DFT results

When cubic antiperovskite lithium oxychloride is calculated with r²SCAN, the calculated band gap Eg is 5.61 eV.
We ran r²SCAN+rVV10 on Sc4Sb3Te (No. 65) and found that its width of the photon-energy interval showing hyperbolic behaviour is 0.00 eV, its chroma is 2, its lightness L* is 70.2, its a* is -2, its color coordinate b* is 1 and its minimum ħω_p over polarizations is 3.46 eV.
We ran Ziman's formula (on r²SCAN's electron-phonon coupling, with PBEsol's spin-orbit correction) on Y2SbTe (P4/mmm) and found that its phonon-limited TCR at 300 K (r2SCAN, including any SOC correction) is 0.350 % per K.
When sodium yttrium sulfide (No. 166) is calculated with TASK, the calculated TASK lowest direct band gap minus fundamental band gap is 0.84 eV.
We ran r²SCANh on RuCuAg2O4 (No. 10) and found that its volume is 12.6 Å³ per atom.
We ran HSEsol on TaZnO3 (No. 2) and found that its magnetic moment is 0.00 μ_B/atom.
We ran Meep, on r²SCAN+rVV10 with the gap of HSE06 on BiAl2As (No. 122) and found that its wire-grid polarizer extinction ratio at 193 nm is 15.8 dB and its wire-grid polarizer transmittance at 193 nm is 33 %.
When Co6Ti2C (No. 225) is calculated with r²SCAN, the formation energy from the elements is -0.20 eV per atom.